Calculated properties

With PBEsol, we obtain for Sr2MgZnN (P4/mmm) an elastic tensor component C33 of 99.81 GPa, an elastic tensor component C44 of 28.74 GPa, a polarization-averaged intraband plasma energy of 3.311 eV, a basal-plane Drude plasma energy ħω_p of 3.373 eV, an ω_p ∥ c of 3.183 eV and a mean ρ_0 × λ over crystal directions of 18.41 10⁻¹⁶ Ω m². Calculations on tetragonal AlYZr₂ (P4/mmm, tetragonal) with vdW-DF-cx (remark: doubtful) yield a ⟨v_F⟩ of 2.289 10⁵ m/s. With r2SCAN, we obtain for tetragonal ordered Ba₀.₅Sr₀.₅TaO₃ (P4/mmm, tetragonal) (under +1.2% shear between [001] and [110]) a mean nearest-neighbor separation of 2.188 angstrom, a min. Ba–1NN distance of 2.872 angstrom and a maximum first-shell bond length around barium of 2.922 angstrom. Calculations on monoclinic ordered AgGaSe₀.₅S₀.₅Te (C2, monoclinic) with HSE06 yield a min. Se–1NN distance of 2.443 angstrom and a maximum first-shell bond length around selenium of 2.760 angstrom. With PBEsol, we obtain for Ti2Mo2CN3 (Imm2) a DOS within ~0.2 eV of E_F of 0.583 states/eV per atom. With PBEsol, we obtain for monoclinic Ga₂N₄SnZn (Pm, monoclinic) a calculated band gap of 0.24 eV. Calculations on orthorhombic AuKSe (Cmcm, orthorhombic) with r2SCAN+SOC yield a heat of formation of -0.83 eV atom⁻¹. With PBEsol, we obtain for TiNiIrSn (I-4m2) (remark: doubtful: differences from other cells or methods may come from unequal k-meshes, smearings or other settings) a softest optical mode frequency at q = 0 (negative if unstable) of 124.3 cm⁻¹.